| compound | space group | system | functional | remark | result |
|---|---|---|---|---|---|
| Mg2Cd4SSe5 | Pm, #6 | neutral Vac_Se defect (site 5 of 5), 48-atom cell | PBEsol | - | computed maximum gap around the Fermi energy 1.299 eV; computed energy gap between occupied and unoccupied states 1.299 eV |
| Ta5B2P | Fmmm, #69 | - | r²SCAN | - | average DOS within approximately ±0.4 eV of the Fermi level 0.197 states/eV per atom |
| Ba3InSb2O9 | P-3m1, #164 | - | r²SCAN | - | unit cell dimension a 5.911 Å; lattice parameter c 7.238 Å |
| (0001) MnPt2Sn4 surface | R-3m, #166 | 9.1 Å film | LDA | - | net magnetization 0.52 μ_B/atom |
| (110) LaTa2Ru3 surface | P4/mmm, #123 | 8.9 Å film | r²SCAN | - | nearest-neighbor distance averaged over all atoms 2.683 Å; extent of the slab's atomic coordinates along the surface normal 7.979 Å; shortest interatomic distance d_min 2.513 Å |
| BaCaRh6Ge4 | P6/mmm, #191 | - | r²SCAN | doubtful | average DOS within approximately ±0.4 eV of the Fermi level 0.387 states/eV per atom |
| In2Se | - | (001) film, about 9 Å thick, with Ag for the outermost In | PBEsol | - | work function 4.77 eV |
| ordered GaTe0.5S0.5 | - | sheet | HSE06 | - | CBM depth below vacuum 3.91 eV |